Simulation summary

Compound & Case & Method & Remark & Infrared intensity (per cell, field normal to the surface) [km/mol] \\
\hline
H-terminated Si(111) (one H per surface Si atom) & band of the bend of SiH bonded to three Si (6 modes per cell) at the reacting site after the step Si-H* + MoO2Cl2 → Si-MoO2Cl* + HCl, 1.2 nm² per periodic cell & rev-vdW-DF2 & not checked against measurements; the product may have lower forms & 0.3 \\